Simulation summary

CsLuS2 (P6_3/mmc)
functional: r2SCAN+D3(BJ)-ATM
formation energy: -2.18 eV/atom

VCrB (Ima2)
functional: PET-OMat-S (machine-learned potential)
formation energy: -0.47 eV/atom

Mg3CdO4 (Pmmm)
functional: LDA
formation energy: -2.73 eV/atom

ordered MgSe0.25Te0.75 (R3m)
functional: PBEsol
formation energy: -0.91 eV/atom

SrNiF6 (R-3)
functional: RPA@r2SCAN
remark: doubtful: it includes the strain energy of another functional's geometry
formation energy: -2.50 eV/atom

TaRh5 (Cmmm)
functional: LDA
remark: doubtful: it includes the strain energy of another functional's geometry
formation energy: -0.39 eV/atom

HfTiSi (P4/nmm)
functional: TM
formation energy: -0.83 eV/atom

Cs2MnI5Br (I4mm)
functional: PET-OMat-S (machine-learned potential)
formation energy: -1.08 eV/atom

RbInS2 (R-3m)
functional: RPA@r2SCAN
formation energy: -1.18 eV/atom

Ti3Ir (Fm-3m)
functional: MACE-MPA-0 (machine-learned potential)
formation energy: -0.55 eV/atom

Be4CdS5 (I-4m2)
functional: LDA
formation energy: -1.05 eV/atom

ZrAuIn (F-43m)
functional: PBEsol
formation energy: -0.54 eV/atom

HfAuAg (I4mm)
functional: vdW-DF-C09
formation energy: -0.33 eV/atom

HgZn2In2O6 (R3m)
functional: HSE06
formation energy: -1.24 eV/atom

Ta3HfV2C6 (P4mm)
functional: PET-OMat-S (machine-learned potential)
formation energy: -0.60 eV/atom

InAsS (P21/m)
functional: SCAN+rVV10
formation energy: -0.45 eV/atom